CuMgS₄ in P2₁/c | r2SCAN | energy of formation: -0.60 eV per atom